Crystal, Space group, Method, Remark, Formation enthalpy [eV atom⁻¹], experimental value
V4CN, C2/m, GGA-PBEsol, -, -0.8, -
Rh2ZrSc, Fm-3m, GGA-PBEsol, -, -0.9, -
MgCsSbBr6, P312, GGA-PBEsol, -, -1.3, -
LiNbO3-type magnesium metatitanate, R3c, LDA, doubtful: it includes the strain energy of another functional's geometry, -3.3, "MgTiO3 (geikielite, rhombohedral, R-3): formation enthalpy = -1573 kJ/mol, or -3.2601 eV/atom (298 K)"